Calculated properties

BPH4 (space group Amm2, orthorhombic), (011) face
functional: r2SCAN+rVV10
remark: may be polar
surface formation energy: 0.36 J/m²